{"formula": "amorphous In2O3 (a-In2O3)", "case": "In atom (bonded to 4 O; 3.90 Å from the defect) at an O vacancy (charge +2; the missing O was bonded to 4 In; nearest metals In at 2.2 Å, In at 2.6 Å, In at 2.7 Å, In at 2.8 Å and In at 3.6 Å)", "xc": "HSE06 on r²SCAN geometries", "remark": "such values missed their lab check, which had only other elements; a learned potential made the glass; includes a lasting rearrangement of the glass", "¹¹⁵In quadrupole coupling C_Q (eQV_zz/h) [MHz]": 296}
{"formula": "amorphous In-Ga-O with In:Ga = 2:1", "case": "In atom (bonded to 6 O at 2.03 to 2.54 Å), pristine, quenched model 7", "xc": "r²SCAN with semicore states", "remark": "such values missed their lab check, which had only other elements; a learned potential made the glass", "¹¹⁵In quadrupole coupling C_Q (eQV_zz/h) [MHz]": -376}
{"formula": "amorphous In-Zn-O with In:Zn = 5:1", "case": "In atom (with a share of the trapped electrons; neighbours O at 2.19, 2.24, 2.40 and 2.50 Å; nearest metal Zn at 2.62 Å; 1.8 Å from the defect) at an O vacancy with one H 2.8 Å away (charge -1; as H on metal; the missing O was bonded to 2 In and 1 Zn; the metals nearest to the vacant site are In at 1.8 Å, Zn at 1.9 Å, In at 2.5 Å, Zn at 2.7 Å and In at 3.6 Å)", "xc": "LAK on r²SCAN geometries", "remark": "such values missed their lab check, which had only other elements; a learned potential made the glass; it may ionize in a larger cell; metals trap two of the electrons, and in HSE06 such forms are almost never as stable as charge +1; the sign means little, as η is near 1", "¹¹⁵In quadrupole coupling C_Q (eQV_zz/h) [MHz]": 227, "quadrupolar asymmetry": 0.93}
{"formula": "amorphous In-Zn-O with In:Zn = 2:1", "case": "In atom (bonded to 6 O; 3.57 Å from the defect) at interstitial H (charge -1; as H on metal; nearest metals In at 1.9 Å, In at 2.0 Å, Zn at 2.5 Å, Zn at 2.8 Å and In at 3.0 Å)", "xc": "DFT-r2SCAN", "remark": "such values missed their lab check, which had only other elements; a learned potential made the glass; usually not the lowest form at this charge", "¹¹⁵In quadrupole coupling C_Q (eQV_zz/h) [MHz]": 158, "quadrupolar asymmetry": 0.64}
{"formula": "amorphous In-Ga oxide (In:Ga = 1:2)", "case": "In atom (bonded to 6 O; 3.31 Å from the defect) at interstitial H (charge -1; as a hydroxyl; nearest metals Ga at 2.3 Å, Ga at 2.5 Å, In at 2.5 Å, Ga at 2.9 Å and In at 3.0 Å)", "xc": "HSE06 on r²SCAN geometries", "remark": "such values missed their lab check, which had only other elements; a learned potential made the glass; metals trap two of the electrons, and in HSE06 such forms are almost never as stable as charge +1; includes a lasting rearrangement of the glass", "¹¹⁵In quadrupole coupling C_Q (eQV_zz/h) [MHz]": -175}
{"formula": "amorphous 10:1:1 indium-gallium-zinc oxide", "case": "In atom (bonded to 4 O and 1 H; to 4 O without the defect; 2.24 Å from the defect) at an O vacancy holding one H (charge -1; as H on metal; the missing O was bonded to 3 In; nearest metals In at 1.8 Å, In at 2.2 Å, In at 2.2 Å, In at 2.9 Å and In at 3.6 Å)", "xc": "DFT-r2SCAN", "remark": "such values missed their lab check, which had only other elements; a learned potential made the glass; it may ionize in a larger cell; metals trap two of the electrons, and in HSE06 such forms are almost never as stable as charge +1", "¹¹⁵In quadrupole coupling C_Q (eQV_zz/h) [MHz]": 229, "quadrupolar asymmetry": 0.38}
{"formula": "amorphous In-Ga-O with In:Ga = 3:1", "case": "In atom (bonded to 4 O; 3.88 Å from the defect) at interstitial H (charge +1; as a hydroxyl; nearest metals Ga at 2.5 Å, In at 2.6 Å, In at 2.9 Å, In at 3.0 Å and In at 3.1 Å)", "xc": "LAK on r²SCAN geometries", "remark": "such values missed their lab check, which had only other elements; a learned potential made the glass", "¹¹⁵In quadrupole coupling C_Q (eQV_zz/h) [MHz]": -244}
{"formula": "amorphous In-Zn oxide (In:Zn = 1:2)", "case": "In atom (bonded to 6 O at 2.06 to 2.40 Å), defect-free, quenched sample 5", "xc": "LAK on r²SCAN geometries", "remark": "such values missed their lab check, which had only other elements; a learned potential made the glass", "¹¹⁵In quadrupole coupling C_Q (eQV_zz/h) [MHz]": -94}
{"formula": "amorphous 4:1:1 indium-gallium-zinc oxide", "case": "In atom (bonded to 4 O at 2.03 to 2.10 Å), pristine, quenched model 7", "xc": "r²SCAN with semicore states", "remark": "such values missed their lab check, which had only other elements; a learned potential made the glass", "¹¹⁵In quadrupole coupling C_Q (eQV_zz/h) [MHz]": 215}
{"formula": "amorphous 3:2:1 indium-gallium-zinc oxide", "case": "In atom (bonded to 6 O at 2.04 to 2.44 Å), pristine, quenched model 7", "xc": "LAK on r²SCAN geometries", "remark": "such values missed their lab check, which had only other elements; a learned potential made the glass", "¹¹⁵In quadrupole coupling C_Q (eQV_zz/h) [MHz]": -321}
{"formula": "amorphous 2:3:1 indium-gallium-zinc oxide", "case": "In atom (bonded to 5 O; 3.02 Å from the defect) at an O vacancy holding one H (charge +1; as H on metal; the missing O was bonded to 1 In and 2 Ga; nearest metals Ga at 1.6 Å, In at 2.5 Å, Ga at 2.8 Å, Ga at 2.8 Å and In at 3.2 Å)", "xc": "LAK on r²SCAN geometries", "remark": "such values missed their lab check, which had only other elements; a learned potential made the glass; includes a lasting rearrangement of the glass", "¹¹⁵In quadrupole coupling C_Q (eQV_zz/h) [MHz]": 170}
{"formula": "amorphous In-Zn oxide (In:Zn = 1:1)", "case": "In atom (bonded to 5 O; to 6 O without the defect; 2.31 Å from the defect) at an O vacancy with one H 4.6 Å away (charge -1; as H on metal; the missing O was bonded to 3 In and 1 Zn; the metals nearest to the vacant site are In at 1.7 Å, In at 2.3 Å, In at 2.5 Å, In at 2.5 Å and Zn at 3.5 Å)", "xc": "LAK on r²SCAN geometries", "remark": "such values missed their lab check, which had only other elements; a learned potential made the glass; it may ionize in a larger cell; metals trap two of the electrons, and in HSE06 such forms are almost never as stable as charge +1", "¹¹⁵In quadrupole coupling C_Q (eQV_zz/h) [MHz]": 254}
{"formula": "amorphous 3:1:1 indium-gallium-zinc oxide", "case": "In atom (bonded to 6 O at 2.14 to 2.26 Å), pristine, quenched model 6", "xc": "r²SCAN with semicore states", "remark": "such values missed their lab check, which had only other elements; a learned potential made the glass; the sign means little, as η is near 1", "¹¹⁵In quadrupole coupling C_Q (eQV_zz/h) [MHz]": -210}
{"formula": "amorphous 2:1:2 indium-gallium-zinc oxide", "case": "In atom (bonded to 5 O; 3.38 Å from the defect) at an O vacancy (charge +2; the missing O was bonded to 3 In; nearest metals In at 2.3 Å, In at 2.4 Å, In at 2.5 Å, Zn at 3.2 Å and In at 3.4 Å)", "xc": "HSE06 on r²SCAN geometries", "remark": "such values missed their lab check, which had only other elements; a learned potential made the glass; includes a lasting rearrangement of the glass", "¹¹⁵In quadrupole coupling C_Q (eQV_zz/h) [MHz]": -306}